Simulation summary

We ran PBEsol ΔSCF on r2SCAN+rVV10 geometries on an N atom (in C6H18N3Zr; bonded to 2 C and Zr) of the adsorbed product of the step Zr(NMe2)4 → Zr(NMe2)3* + NMe2* on clean wurtzite ZnO(10-10) (adsorbed at an areal density of 0.75/nm²) (remark: its lab check passed, but had no case like this; the product may have lower forms) and found that its BE(N 1s) relative to E_vac of the surface prior to adsorption (single-line experimental calibration) is 403.38 eV.
When a surface N atom (bonded to 3 Ga, and to Ge of the adsorbate; level with the adsorbate-free surface's top heavy atom) beside reacted GeH4 (split into GeH3 (on N) and H (on Ga)) on bare, unpassivated (10-10) GaN (adsorbed at an areal density of 1.01/nm²) is calculated with r2SCAN ΔSCF on r2SCAN+rVV10 geometries (remark: its lab check passed, but had no case like this; other products may be lower), the BE(N 1s) relative to E_vac of the surface prior to adsorption (single-line experimental calibration) is 402.37 eV, the N 1s core-level shift with respect to the substrate line is 0.58 eV, the initial-state component of the N 1s binding energy shift with respect to the substrate line is 0.32 eV and the final-state relaxation term in BE(N 1s) − BE(substrate N 1s) is 0.26 eV.
When an N atom (in C12H33HfN4; bonded to H, 2 C and Hf) of reacted Hf(NEtMe)4 (turned into C12H33HfN4 (with H from the slab, on O)) on β-Si3N4(0001) with 6.0 OH and 6.0 NH per nm² (coverage 0.67 per nm²) is calculated with HSE06 ΔSCF on r2SCAN+rVV10 geometries (remark: its lab check passed, but had no case like this; the surface is metastable, as it has a lower form; other products may be lower), the BE(N 1s) relative to E_vac of the surface prior to adsorption (single-line experimental calibration) is 405.61 eV and the N 1s core-level shift with respect to the substrate line is 2.70 eV.
When an N atom (bonded to 2 C, and to Pt of the surface) of intact adsorbed pyridine on Pt(111) (clean surface) (adsorbed at an areal density of 0.94/nm²) is calculated with PBEsol ΔSCF on r2SCAN+rVV10 geometries (remark: its lab check passed, but had no case like this), the N 1s core-level binding energy relative to EF (calibrated against one experimental peak) is 398.03 eV.
We ran PBEsol ΔSCF on r2SCAN+rVV10 geometries on a surface N atom (bonded to 4 Ta, and to Al of the adsorbate; 0.2 Å above the adsorbate-free surface's top heavy atom) beside intact adsorbed AlMe2Cl on distorted cubic TaN(100) without adsorbates (adsorbed at an areal density of 0.65/nm²) (remark: its lab check passed, but had no case like this; the thin slab distorts; the surface is metastable, as it has a lower form; the slab is probably too thin, so it may be 0.4 eV off) and found that its N 1s core-level binding energy relative to EF (calibrated against one experimental peak) is 397.99 eV and its N 1s core-level shift with respect to the substrate line is -0.65 eV.
We ran r2SCAN ΔSCF on r2SCAN+rVV10 geometries on an N atom (bonded to 2 C and Hf, and to Ru of the surface; one of 3 alike) of intact adsorbed Hf(NEt2)4 on bare Ru(0001) (coverage 0.63 per nm²) (remark: its lab check passed, but had no case like this) and found that its N 1s core-level binding energy relative to EF (calibrated against one experimental peak) is 398.51 eV.
We ran r2SCAN ΔSCF on r2SCAN+rVV10 geometries on an N atom (in C6H18N3Ti; bonded to 2 C and Ti; one of 2 alike) of the adsorbed product of the step Ti(NMe2)4 → Ti(NMe2)3* + NMe2* on bare, unpassivated (110) GaAs (adsorbed at an areal density of 0.74/nm²) (remark: its lab check passed, but had no case like this; the product may have lower forms; less sure, as electrons probably drifted into a level that the hole pulls down) and found that its BE(N 1s) relative to E_vac of the surface prior to adsorption (single-line experimental calibration) is 403.46 eV.
When an N atom (in C6H18HfN3; bonded to 2 C and Hf) of the adsorbed product of the step Hf(NMe2)4 → Hf(NMe2)3* + NMe2* on bare β-Ga2O3(010) (coverage 0.73 per nm²) is calculated with HSE06 ΔSCF on r2SCAN+rVV10 geometries (remark: its lab check passed, but had no case like this; the surface is metastable, as it has a lower form; the product may have lower forms), the BE(N 1s) relative to E_vac of the surface prior to adsorption (single-line experimental calibration) is 403.93 eV.
We ran r2SCAN ΔSCF on r2SCAN+rVV10 geometries on an N atom (bonded to 2 C and Hf; one of 2 alike) of intact adsorbed Hf(NMe2)4 on bare, unpassivated (110) InP (adsorbed at an areal density of 0.68/nm²) (remark: its lab check passed, but had no case like this) and found that its BE(N 1s) relative to E_vac of the surface prior to adsorption (single-line experimental calibration) is 402.90 eV.
When an N atom (in a molecule with no bond to the surface; bonded to H and 2 C; accepting an H bond from O) of intact adsorbed HNEt2 on OH-terminated amorphous SiO2 (4.1 OH nm⁻²) (adsorbed at an areal density of 0.69/nm²) is calculated with r2SCAN ΔSCF on r2SCAN+rVV10 geometries (remark: its lab check passed, but had no case like this; one small patch, and a learned potential made the glass; the surface is metastable, as it has a lower form; at best metastable, as a reacted form is lower), the BE(N 1s) relative to E_vac of the surface prior to adsorption (single-line experimental calibration) is 405.09 eV.
We ran HSE06 ΔSCF on r2SCAN+rVV10 geometries on an N atom (bonded to H, and to O and Al of the surface; donating an H bond to O) of intact adsorbed NH on clean α-Al2O3(0001) surface (adsorbed at an areal density of 0.73/nm²) (remark: less sure, as electrons probably drifted into a level that the hole pulls down) and found that its BE(N 1s) relative to E_vac of the surface prior to adsorption (single-line experimental calibration) is 403.86 eV.
We ran r2SCAN ΔSCF on r2SCAN+rVV10 geometries on an N atom (in C2H6N; bonded to 2 C, and to Al of the surface) of reacted W(NtBu)2(NMe2)2 (split into C10H24N3W (on Al and N) and C2H6N (on Al)) on bare, unpassivated (10-10) AlN (adsorbed at an areal density of 0.59/nm²) (remark: its lab check passed, but had no case like this; other products may be lower) and found that its BE(N 1s) relative to E_vac of the surface prior to adsorption (single-line experimental calibration) is 402.44 eV, its N 1s core-level shift with respect to the substrate line is 1.33 eV, its initial-state component of the N 1s binding energy shift with respect to the substrate line is 0.71 eV and its final-state relaxation term in BE(N 1s) − BE(substrate N 1s) is 0.62 eV.
When an N atom (bonded to 3 C; one of 2 alike) of intact adsorbed 1,3-dimethylimidazol-2-ylidene on hydroxylated monoclinic ZrO2(-111) surface (4.5 bridging OH/nm²) (adsorbed at an areal density of 0.75/nm²) is calculated with r2SCAN ΔSCF on r2SCAN+rVV10 geometries (remark: its lab check passed, but had no case like this; a bond of the surface opens), the BE(N 1s) relative to E_vac of the surface prior to adsorption (single-line experimental calibration) is 405.81 eV.
When an N atom (in C3H9AlN; bonded to 3 C and Al) of reacted AlH3(NMe3) (split into C3H11AlN (on Ir and O) and H (on Ir)) on Ir(111) with one fcc-bound O atom per four top-layer Ir atoms (2×2 periodicity) (adsorbed at an areal density of 0.98/nm²) is calculated with RPBE ΔSCF on r2SCAN+rVV10 geometries (remark: its lab check passed, but had no case like this; other products may be lower; the hole is probably overscreened in this small cell), the N 1s core-level binding energy relative to EF (calibrated against one experimental peak) is 401.67 eV.
When an N atom (bonded to 2 H and C, and to Mo of the surface) of intact adsorbed MeNH2 on Mo(110) (clean surface) (adsorbed at an areal density of 0.89/nm²) is calculated with r2SCAN ΔSCF on r2SCAN+rVV10 geometries (remark: its lab check passed, but had no case like this), the N 1s core-level binding energy relative to EF (calibrated against one experimental peak) is 400.02 eV.
We ran r2SCAN ΔSCF on r2SCAN+rVV10 geometries on a surface N atom (bonded to 2 H and Hf, and to Cl of the adsorbate; 0.5 Å above the adsorbate-free surface's top heavy atom) beside intact adsorbed Cl2 on aminated monoclinic HfO2(001), with 3.8 bridging NH2 and 3.8 bridging OH per nm² (coverage 0.95 per nm²) (remark: its lab check passed, but had no case like this; the surface is metastable, as it has a lower form; at best metastable, as a reacted form is lower; a bond of the surface opens) and found that its BE(N 1s) relative to E_vac of the surface prior to adsorption (single-line experimental calibration) is 402.92 eV.